Computed values

Crystal; Space group; Case; Method; Remark; Result
Mo3W2S5Se5; Cm; free-standing 2D crystal, layer count 2; r²SCAN+rVV10; doubtful; ionization potential 5.6 eV
MnGaSn intermetallic; I4/mmm; (001) face, slab thickness = 12.2 Å; HSE06; -; magnetic moment 1.2 μB per atom
rubidium nickel oxide (Rb4NiO4); C2/m; -; r2SCAN; -; magnetic moment 0.2 μB per atom
GaIn2BAs4; Pmm2; arsenic-site sulfur (SAs) (next to 2 B), on 1 of 16 sublattice sites; vdW-DF2; doubtful: it includes the strain energy of another functional's geometry; substitution energy E_sub -1.2 eV